Simulation summary

compound & system & theory & average Hf–O bond length [angstrom] & average Hf–N bond length [angstrom] & mean bridged Hf–Hf separation [angstrom] & smallest intermolecular O–H separation [angstrom] & smallest intermolecular C–H separation [angstrom] & min. intermol. H-H dist. [angstrom] \\
\hline
solid Hf2(C7H17N2O)2(OEt)6 (C7H17N2O has SMILES CN(C)CC([O-])CN(C)C) & molecular lattice, sp. gr. P$\bar{1}$, primitive-cell Z = 2, hypothetical packing borrowed from the Ti congener, ordered version of a disordered structure & rev-vdW-DF2 & 2.050 & 2.512 & 3.528 & 2.34 & 2.65 & 2.19 \\